DFT results

Compound & System & Functional & Remark & Result \\
\hline
N_O in the Ru(0001)/a-HfO₂/Ru(0001) stack & 1.4 Å from the outermost atomic plane of the electrode at interface 1, coordinated by 3 Hf and 1 Ru, 10.5×10¹³ cm⁻² & LAK & one site in one model; the defect moves or rebonds away from this site & number of Bader electrons that the electrode gains from the defect -0.19; Bader charge of the N atom -1.41 e \\
an O vacancy in a stack of amorphous SiO2 between Pt(111) electrodes & 3.8 Å from the electrode's outer plane at interface 1, in the amorphous SiO2, at a site bonded to 2 Si, 9.9×10¹³ per cm² & LAK & one site in one model; run without spin & number of Bader electrons that the electrode gains from the defect -0.01 \\